r²SCAN predicts that interstitial O in amorphous InGaZnO4 of low density (4.75 g/cm³) (at a site where it rests at charge 0 as a peroxide ion, with O bonded to Zn at 1.95 Å, In at 2.15 Å, and O bonded to Zn at 2.12 Å, In at 2.29 Å, In at 2.31 Å) (remark: a learned potential made the glass; not checked against measurements, and a related check on crystals missed; the RPA puts such levels lower in energy; one site in one model) has a (0/-2) charge transition level below the CBM of 0.88 eV.